DFT results

Crystal & Space group & Theory & Magnetic moment [μB/atom] \\
\hline
NiMn6Cl14 & No. 147 & r2SCAN+U+rVV10 & 1.33 \\
LiPb2NbO5 & No. 25 & vdW-DF-cx & 0.00 \\
NiMnO2(OH)2 & No. 12 & r2SCAN+rVV10 & 0.00 \\
KCd2Zn2Sb3 & No. 194 & r2SCAN+rVV10 & 0.00 \\
Y3CI3 & P-31m & r²SCAN & 0.11 \\
ScAl3C3 & No. 194 & r2SCAN+rVV10 & 0.00 \\
K2LiScAs2 & Ibam & HSEsol & 0.00 \\
lutetium oxyfluoride & No. 62 & HSE & 0.00 \\